Computed values

Q: What does r2SCAN meta-GGA give for a (101)-oriented surface of La₄RhPd [#124] (7.1 Å thin film)?
A: The surface energy σ is 0.79 J/m2.

Q: What does DD-PBE0 give for Ga on the In site (site 4 of 4) in In₂SiO₅ [#2] (1 in every 8 substituted)?
A: The calculated max. energy gap near E_F is 5.351 eV and the calculated energy gap between occupied and unoccupied states is 5.351 eV.

Q: What does DFT (PBEsol) give for Br on the O site (2-fold site) in VMoO₅ [#85] (1 in every 20 substituted) (remark: doubtful)?
A: The N(E) within ~0.4 eV of E_F is 0.319 states/eV per atom and the net spin magnetization integrated over the cell is 1.004 μ_B.

Task: estimate the HSEsol result for a (101)-oriented surface of VMo₄GeSi₂ [#140] (10.8 Å thin film) (remark: doubtful: it includes the strain energy of another functional's geometry).
Answer: surface energy σ 2.58 J/m2

Q: What does DFT (PBEsol) give for a neutral S antisite on the Si site in BaAg₂SiSTe₃ [#1] (32-atom supercell)?
A: The maximum host-atom displacement is 0.349 angstrom.

Q: What does DFT (PBEsol) give for Fe on the Cu site in Ba₂RhCu₂ [#166] (1 in every 14 substituted)?
A: The N(E) within ~0.4 eV of E_F is 0.843 states/eV per atom, the spin polarisation near the Fermi level is -6.74 %, the net spin magnetization integrated over the cell is 1.963 μ_B and the largest atomic spin magnetic moment is 2.278 μ_B.

Task: estimate the HSE06 hybrid DFT result for Li on the Na site in NaLa₂RuO₆ [#14] (1 in every 4 substituted) (remark: not the ground state).
Answer: calculated max. energy gap near E_F 2.415 eV, calculated energy gap between occupied and unoccupied states 2.415 eV, net spin magnetization integrated over the cell 12 μ_B and largest atomic spin magnetic moment 1.830 μ_B

Task: estimate the PET-MAD-S 1.6 (machine-learned potential) result for a neutral Y-on-Rh antisite in Y2RhSi2 [C2/m] (30-atom cell, from the pure elements).
Answer: E_form 2.80 eV